Calculated properties

[PBEsol on HSE06 geometries] anatase (titanium dioxide), Bi on the Ti site (BiTi), charge 0, spin 1/2, about D2d symmetry, nucleus: Bi with 6 O at 2.11 to 2.18 Å, part of the defect and with the most spin (remark: this charge is never the stable one): net spin on the atom (in its Voronoi cell) = 0.183 electrons
[r2SCAN] gallium arsenide (GaAs), Si–C complex (SiGa–CAs), charge 0, C3v symmetry, local vibrational mode: the 2nd highest of 4, 2-fold degenerate: share of the mode's kinetic energy (on the defect's C) = 0.92, share of the mode's kinetic energy (on the defect's Si) = 0.04
[LC-ωPBE-D3(BJ)/SMD//B3LYP-D4] Si-Si bond oxidation by peracetic acid in water (Si cluster model Si(OH)3-Si(SiH3)3), 3 further explicit waters, etchant at 1 mol/L, multistep oxidation (remark: this method missed its lab check; the change with temperature is unreliable): log10 of the Eyring rate per bond in s⁻¹ (80 °C, 1 mol/L of etchant) = -1.2
[r2SCAN+rVV10] initially bare Ru(10-10), after adsorbing 17.4 F per nm², 0.92 nm² cell (remark: a rebuilt layer, which a real surface needn't reach; its electronic state is in doubt; r2SCAN+rVV10's magnetism here may be an artefact): mean Bader charge before the modification (surface Ru bonded to 1 F of the added atoms) = -0.04 e, mean Bader charge after the modification (surface Ru bonded to 1 F of the added atoms) = 0.32 e, mean length of the intact back bonds to Ru before the modification (surface Ru bonded to 1 F of the added atoms) = 2.641 Å, mean length of the intact back bonds to Ru after the modification (surface Ru bonded to 1 F of the added atoms) = 2.642 Å
[r2SCAN on HSE06 geometries] germanium (Ge), vacancy–Sb complex (VGe–SbGe), at the measured lattice, charge -1, spin 1, about C3v symmetry, nucleus: Sb with 3 Ge at 2.66 Å, part of the defect, 3.36 Å from the atom with the most spin (remark: the ground state is unsure; probably depends on the cell's size): quadrupole coupling eQVzz/h of ¹²¹Sb = 95.9 MHz, net spin on the atom (in its Voronoi cell) = 0.004 electrons
[RPBE//r2SCAN+rVV10] H-Si(110) surface with each top Si atom singly terminated, etch step (*Si)(*SiH)SiF2 + F2(g) → (*Si)SiF3 + *SiHF (F2 breaking the Si-Si chain bond; once the site has reacted with 1 HF), 1.25 nm² cell (remark: not checked against measurements; the molecule's second half may instead land elsewhere or escape): reaction energy (from the separated reactants to the product) = -6.36 eV
[optB86b-vdW on r2SCAN geometries] tantalum carbide (TaC) (space group Fm-3m, no. 225), Sn on the C site (SnC) (remark: not checked against measurements): solution energy (against bulk Sn and diamond) = 8.40 eV
[r2SCAN+rVV10] rock-salt ZnO co-doped with 16.7 at.% Li and 16.7 at.% Sc (cation basis), stress-free, one quasi-random Zn32Li8Sc8O48 cell: effective coordination number of O = 5.9, mean bond length of O = 2.129 Å
[HSE06-D3(BJ)//r2SCAN+rVV10] (01-12) surface of α-AlF3 at its hexacoordinate site, reaction Al* + 3 F* + 2 CF3COOH(g) → Al vacancy + AlF(CF3COO)2(g) + 2 HF(g) at a top Al atom (originally bonded to 6 F), 1.92 nm² cell (remark: r2SCAN+rVV10 missed its lab check on which materials etch): overall reaction energy per atom removed = 5.23 eV
[r2SCAN] O diffusion along the Σ7 (111) twist grain boundary in fcc Cu (remark: this method missed its lab check): segregation energy from its most stable site in bulk Cu (negative if bound) = -0.78 eV
[HSE06] vanadium on Mo's site beside O on Te's site in free-standing monolayer 2H-MoTe2 (remark: such values missed their lab check): transition level above valence band (+1/0) = -0.11 eV, transition level below conduction band (+1/0) = 1.68 eV, transition level relative to the vacuum level (+1/0) = -5.33 eV, transition level above valence band (0/-1) = 0.68 eV, transition level below conduction band (0/-1) = 0.89 eV, transition level relative to the vacuum level (0/-1) = -4.53 eV
[harmonic transition-state theory on RPBE//rev-vdW-DF2] the reaction MoN(CO)3* → Mo(CO)3* + N* on Mo/N-terminated β-Mo2N(001) (remark: a ligand is bound by another atom than usual): log10 of the backward rate constant in s⁻¹ (300 °C, per site at unit coverages) = 10.5
[ωB97M-V//ωB97X-D3(BJ)] homogeneous gas-phase protolytic reaction between SiH2ClOCH3 and CH3OH producing SiH2(OCH3)2 and HCl (remark: this method missed its lab check on activation energies; part of the path wasn't followed, so the barrier may be higher): activation enthalpy at 298 K (from separated reactants, singlet path) = 41.6 kJ/mol
[r2SCAN+rVV10] zinc blende Zn0.67Mg0.33O with Si on 4.17% of the cation sites and compensating vacancies on 4.17% of the cation sites, stress-free, one quasi-random Zn28Mg16Si2O48 cell: effective coordination number of O = 3.5, mean bond length of O = 1.918 Å
[ωB97M-V//ωB97X-D3(BJ)] gas-phase dissociation LaCl2(OEt)⁺ → LaCl2 + OEt⁺ (rearranged) (remark: not checked against measurements): dissociation energy at 0 K = 2.10 eV
[HSE06] baddeleyite (zirconia), Ta–Mg complex (TaZr–MgZr), charge 0, spin 1/2, about C1 symmetry, nucleus: O with 3 Zr at 2.06 to 2.22 Å, 2.64 Å from the atom with the most spin (remark: this charge is never the stable one): net p spin on the atom (in its PAW sphere) = 0.055 electrons
[r2SCAN with semicore states] amorphous Ga-Zn mixed oxide with a molar Ga-to-Zn ratio of 1:2, O atom (bonded to 4 Zn at 1.86 to 2.08 Å), defect-free, quenched sample 6 (remark: such values missed their lab check; a learned potential made the glass): quadrupole coupling C_Q of ¹⁷O = 3.45 MHz
[r2SCAN on HSE06 geometries] 4H-SiC (space group P63mc), As on Si's site next to Be on Si's site, 4H polytype, charge 0, spin 1/2, on the hexagonal site of Si and the quasi-cubic site of Si, about C1 symmetry, nucleus: As with 4 C at 1.89 to 1.94 Å, part of the defect, 4.51 Å from the atom with the most spin: quadrupole coupling eQVzz/h of ⁷⁵As = -42.4 MHz, net spin on the atom (in its Voronoi cell) = 0.002 electrons
[r2SCAN-D4/SMD//B3LYP-D4] HF2⁻-mediated In–N bond scission in the InN model cluster In(NH2)2(NH3)-NHIn(NH2)2(NH3) in water, 3 further explicit waters, etchant at 1 mol/L, a path on which the metal first binds the new group (remark: this method missed its lab check; the metal has fewer neighbors than in many solids, so may react far more easily than its film; the metal may hold too few waters; ωB97M-V's barriers on metals are below measured ones; forms with a further bridge, which can be much lower, were left out): Gibbs energy barrier at 25 °C (largest rise from the reactants or any minimum reached first) = 52.1 kJ/mol, log10 of the Eyring rate per bond in s⁻¹ (25 °C, 1 mol/L of etchant) = 3.7
[HISS] zircon-type ZrSiO4, interstitial H atom (H_i), net spin 1 μB at charge 0 and 0 μB at charge -1, in a metastable form at charge 0 (remark: one charge is never the lowest (negative U); this method missed its lab check): transition level above valence band (0/-1) = 4.07 eV, transition level below conduction band (0/-1) = 3.35 eV
[a mean-field microkinetic model on rev-vdW-DF2 (worse than guessing on published processes)] thermal ALD of Mo5Si3 on Si-terminated Mo5Si3(110) from MoI4, then SiH4, doses: 10 Pa for 2 s then 100 Pa for 10 s, with 5 s purges (remark: this model missed its lab check; growth from the precursor alone may be false; some by-products' volatility is assumed; by-products leave only because the model's crowding weakens their binding; unlimited, CVD-like growth from an endless supply of gas, off the film's composition; the outcome rests on a by-product's vapour pressure, which is very unsure): net Mo growth per cycle (400 °C) = 0.25 atoms/nm², net Si growth per cycle (400 °C) = 0.51 atoms/nm²
[rev-vdW-DF2//r2SCAN+rVV10] LiF surface with (100) orientation, ligand transfer F* + SiHCl(CH3)2 → Cl* + SiHF(CH3)2, which hands Cl to a top Li atom (originally bonded to 5 F), 1.18 nm² cell (remark: not checked against measurements): adsorption energy before reaction (negative if bound) = -0.28 eV, reaction energy (from the separated reactants to the adsorbed products, before desorption) = 0.54 eV, reaction energy (from the separated reactants to the separated products, in the surface's lowest form found) = 0.00 eV
[r2SCAN+rVV10//rev-vdW-DF2] COOH on C6H6-precovered Mo(110) (1.7 C6H6/nm²), 1.75 nm² cell (remark: the same calculation in rev-vdW-DF2 missed its lab check on clean surfaces): formation energy (against H2O(g), CH4(g) and H2(g)) = 0.61 eV
[G0W0@ωB97X-D3(BJ)//ωB97X-D3(BJ)] gaseous RhOF, name: fluorooxorhodium (remark: not checked against measurements): binding energy of occupied level 1 (counted from the highest, with levels of like energy grouped) = 10.4 eV, binding energy of occupied level 2 (counted from the highest, with levels of like energy grouped) = 11.1 eV, binding energy of occupied level 3 (counted from the highest, with levels of like energy grouped) = 11.8 eV, binding energy of occupied level 4 (counted from the highest, with levels of like energy grouped) = 12.4 eV, binding energy of occupied level 5 (counted from the highest, with levels of like energy grouped) = 12.8 eV, binding energy of occupied level 6 (counted from the highest, with levels of like energy grouped) = 13.2 eV
[DD-r2SCAN] rhombohedral lanthanum aluminate, Sn on the Al site (SnAl), in its lowest form at each charge (remark: rough, as the host's stress is far from linear; not checked against measurements): pressure coefficient of the transition level's height above the valence band (+1/-1) = 30 meV/GPa, pressure coefficient of the transition level's depth below the conduction band (+1/-1) = -39 meV/GPa
[harmonic transition-state theory on optB88-vdW//rev-vdW-DF2] SiH3SiH2* → SiH3* + SiH2* on Si-precovered (8.2 nm⁻²) Ru/Si-terminated CsCl-type RuSi(110), 0.97 nm² cell (remark: the same calculation in rev-vdW-DF2 missed its lab check on clean surfaces' barriers; the surface itself rearranges; an adsorbed state may be short-lived): log10 of the forward rate constant in s⁻¹ (200 °C) = 7.2, log10 of the forward rate constant in s⁻¹ (300 °C) = 7.8, log10 of the forward rate constant in s⁻¹ (400 °C) = 8.3
[r2SCAN] Al3Hf (space group I4/mmm), free-standing 1.05 nm diameter [100] nanowire, D022 structure, 20 atoms per repeat, as Al15Hf5, 300 K, current along the wire (remark: not checked against measurements; partly reconstructed from the ideal cut): ballistic conductance = 7.03 G₀, ballistic conductance per cross-sectional area = 0.628 ×10¹⁵ S/m², ratio to the bulk's ballistic conductance per area = 1.21, ratio to the bulk's conductivity (at the same constant relaxation time) = 0.804
[RPBE//rev-vdW-DF2] ethylcyclopentadienyl (EtCp) adlayer on Ir(100), 1.19 nm² cell (remark: not checked against measurements): mean formation energy per adsorbate (0.8 per nm², against CH4(g) and H2(g)) = 6.41 eV, mean formation energy per adsorbate (1.7 per nm², against CH4(g) and H2(g)) = 6.62 eV, mean formation energy per adsorbate (2.5 per nm², against CH4(g) and H2(g)) = 6.90 eV, mean formation energy per adsorbate (3.4 per nm², against CH4(g) and H2(g)) = 7.41 eV
[DD-PBE0 on HSE06 geometries] HZO (HfZrO4) (space group Pc, no. 7), Si–Mg complex (SiHf–MgHf), polar orthorhombic phase, Hf and Zr in alternate (001) planes, charge -1, spin 1/2, about C1 symmetry, nucleus: Si with 4 O at 1.60 to 1.69 Å and 1 Zr at 2.94 Å, part of the defect, 3.24 Å from the atom with the most spin (remark: this charge is never the stable one; the isotropic part lacks core polarization): isotropic ²⁹Si hyperfine coupling a = 1.96 MHz, axial ²⁹Si hyperfine coupling b (A∥ = a + 2b) = -0.39 MHz
[transition-state theory on r2SCAN+rVV10] amorphous Al3O3N network, one triplet O2 molecule, at one cell's bottleneck, centred 1.08 Å from the nearest atom of the undisturbed glass, closest contact O to Al 2.01 Å (remark: not checked against measurements; a learned potential made the glass; bonds of the glass change; the search can miss sites where the gas takes an electron or reacts; for the intact gas, which may also react with the glass; the gas is partly an ion, which semilocal DFT favours; some of the gas's spin passes to the glass; the barrier is only a lower bound for its path; uncertain by an order of magnitude or more; a real film may be far more permeable): log10 of the permeability in mol/(m s Pa) (that cell's, dilute gas, 25 °C) = -76.1, log10 of the permeability in mol/(m s Pa) (that cell's, dilute gas, 200 °C) = -53.9, log10 of the permeability in mol/(m s Pa) (that cell's, dilute gas, 400 °C) = -42.6
[r2SCAN on r2SCAN+rVV10 geometries] bare Ta(110), surface Ta atom (bonded to H and 10 Ta; level with the adsorbate-free surface's top heavy atom; one of 2 alike) beside the adsorbed product of the step Et* → CH2=CH2* + H* (earlier: Et is adsorbed alone), coverage 0.81 per nm² (remark: the product may have lower forms): Bader charge of Ta (ground state) = 0.10 e, Bader charge of Ta (with the core hole, counting its charge) = -0.61 e, range of the initial-state Ta 4f7/2 shifts over the like atoms (highest less lowest) = 0.16 eV
[BEEF-vdW on rescaled rev-vdW-DF2 geometries] subsurface interstitial Cl under the Al-terminated NiAl(100) surface, 1.5 Cl atoms/nm², most stable site 2.15 to 4.3 Å deep (remark: the same calculation in rev-vdW-DF2 missed its lab check on pure metals; a host atom moved far off its site; metastable, as a structure with a displaced host atom lies over 1 eV lower): energy relative to Cl on the surface = 7.54 eV